Simulation summary

compound	theory	VBO (Cs2PtCl6 relative to CaPtO3) [eV]	CBO (Cs2PtCl6 relative to CaPtO3) [eV]
Fm-3m Cs2PtCl6(110) on Cmcm CaPtO3(110)	r2SCAN+rVV10 with HSE06 band edges	-1.58	-1.54